| formula | system | method | remark | transition-state C–O bond length for the bond being broken [Å] | magnitude of the imaginary frequency at the transition state in the rigid-slab approximation [1/cm] | q_ads(TS), net Bader charge [e] | ZPE correction to the forward barrier [eV] |
|---|---|---|---|---|---|---|---|
| the reaction CHOH* → CH* + OH* on N/Ti-terminated TiN(100) | - | rev-vdW-DF2 | - | 1.99 | 294 | -0.31 | -0.07 |
| reaction cyclo[C(CH2CH3)(O)CHCHCHCHCH]* → PhEt* + O* on Ru(0001) | PhEt: ethylbenzene | rev-vdW-DF2 | - | 1.77 | 345 | -0.95 | -0.02 |
| reaction cyclo[C(CH3)(O)CHCHCHCH]* → (MeCp)* + O* on Ir(211) | - | rev-vdW-DF2 | - | 2.09 | 321 | -0.66 | -0.07 |
| transfer of one O atom from adsorbed CH3NC(CH3)(O)NCH3 to the Cu(111) surface to leave adsorbed Me-amd | Me-amd: N,N'-dimethylacetamidinate | rev-vdW-DF2 | - | 1.56 | 64 | -1.26 | -0.04 |
| *CHOH → *CH + *OH on the Al-terminated (110) facet of Al3Ti | - | rev-vdW-DF2 | - | 1.73 | 247 | -1.61 | -0.03 |
| *CH2CHCH(CH2)O → *CH2CHCHCH2 + *O over Mo(110) | - | rev-vdW-DF2 | - | 1.76 | 456 | -1.66 | -0.04 |
| bond-breaking step that turns adsorbed CH3CCHC(CH2)O into adsorbed CH3CCHCCH2 plus oxygen adatom on Al/Co-terminated CoAl(110) | - | rev-vdW-DF2 | - | 1.75 | 420 | -2.16 | -0.10 |
| *CH3OH → *CH3 + *OH on the Al-terminated (100) facet of RuAl | - | rev-vdW-DF2 | a structure isn't fully relaxed | 2.28 | 253 | -0.83 | -0.20 |
| the reaction COH* → OH* + C* on Al-terminated γ-TiAl(110) | - | rev-vdW-DF2 | - | 1.77 | 295 | -2.24 | -0.03 |
| COH* dissociation into OH* and C* on the Si-terminated TaSi2(10-12) surface | - | rev-vdW-DF2 | - | 1.89 | 388 | -2.21 | -0.03 |
| the reaction CH3O* → CH3* + O* on Si-terminated C54-TiSi2(111) | - | rev-vdW-DF2 | - | 2.06 | 501 | -1.17 | -0.13 |
| COH(ads) → OH(ads) + C(ads) on mixed-terminated (Al/Ni) NiAl(110) | - | rev-vdW-DF2 | - | 1.81 | 252 | -1.81 | -0.03 |